First-principles data

rev-vdW-DF2 gives a freestanding sheet of SnPtSe₄ in C2/m, monoclinic (2 layers) a mean distance to the nearest neighbour of 2.569 Å, a height between the outermost atoms of 8.709 Å and a mean spacing of the layers of 5.665 Å.

PBEsol predicts that the (110) surface plane of full-Heusler MnRh₂Ge (8.5 Å film) has a mean distance to the nearest neighbour of 2.532 Å, a distance between the film's outermost nuclei of 6.632 Å and a shortest distance between two atoms of 2.470 Å.

PBEsol predicts that the (100) surface plane of Mg₃SSeTe in Imm2, orthorhombic (10.7 Å film) has a mean distance to the nearest neighbour of 2.515 Å, a distance between the film's outermost nuclei of 9.292 Å and a shortest distance between two atoms of 2.389 Å.

PBEsol gives the (101̄1) surface plane of PtTe in R3̄m, rhombohedral (10.1 Å film) a mean distance to the nearest neighbour of 2.569 Å, a distance between the film's outermost nuclei of 10.59 Å and a shortest distance between two atoms of 2.558 Å.

rev-vdW-DF2 predicts that a freestanding sheet of GeSb₂Te₄ in R3m, rhombohedral (2 layers) has a mean distance to the nearest neighbour of 2.986 Å, a height between the outermost atoms of 24.99 Å and a mean spacing of the layers of 13.90 Å.

PBEsol predicts that the (112̄0) surface plane of AlB2-type YB₂ (11.5 Å film) has a mean distance to the nearest neighbour of 2.059 Å, a distance between the film's outermost nuclei of 10.06 Å and a shortest distance between two atoms of 1.634 Å.

LDA gives a freestanding sheet of BiAs₂Sb₃Se₄Te₅ a mean distance to the nearest neighbour of 2.812 Å, a height between the outermost atoms of 7.002 Å, a lattice constant a of 4.032 Å, a lattice constant b of 21.06 Å, a mean distance from Bi to its 6 nearest neighbours of 2.992 Å and a mean distance from As to its 6 nearest neighbours of 2.818 Å.

rVV10 predicts that a sheet of GeSb2Se2Te2 in R3m (2 layers) has a mean distance to the nearest neighbour of 2.913 Å, a height between the outermost atoms of 24.64 Å and a mean spacing of the layers of 13.69 Å.